crystal; space group; system; theory; remark; result
cubic Al1 Cs2 F6 Na1; Fm-3m; spin-restricted; r²SCAN; -; "crystal density 4.49 g/cc; atomisation energy per atom 4.56 eV/atom"
BaSrVO4; Cc; -; r2SCAN+U; the magnetic order is undecided; magnetic moment per atom 0.00 Bohr magnetons per atom
BaSr3Sb2O; I4mm; -; r²SCAN; -; magnetic moment per atom 0.00 Bohr magnetons per atom
tetragonal La1 O6 Rb1 Tc2; P4/mmm; -; r²SCAN; -; heat of formation -2.29 eV/atom
Hg3CdTe4; Amm2; -; r2SCAN+rVV10; -; theoretical bandgap 0.00 eV
monoclinic Cu1 K1 La2 S6; C2/c; -; r2SCAN+rVV10; -; "crystal density 3.91 g/cc; signed distance to the hull of all other phases (positive above) 11 meV atom⁻¹; atomisation energy per atom 4.80 eV/atom"
hexagonal As2 B1 Mn3 Ru3; P-62m; -; r²SCAN; -; "crystal density 8.76 g/cc; signed distance to the hull of all other phases (positive above) -30 meV atom⁻¹; atomisation energy per atom 4.89 eV/atom; DOS at the Fermi level 0.43 per eV per atom"
double perovskite La2FeCrO6; P21/c; -; r2SCAN+rVV10; -; heat of formation -3.05 eV/atom